| Compound | Space group | System | Functional | Lowest optical phonon at the zone centre (negative if imaginary) [cm⁻¹] |
|---|---|---|---|---|
| Ga₂CuAsS₂ | I4̄m2, tetragonal | -2% uniaxial strain along [100] | DFT (PBEsol) | 68.06 |
| MgAl2SnO6 | P-3m1 | - | PET-OMat-S+D3(BJ) (machine-learned potential) | -91.02 |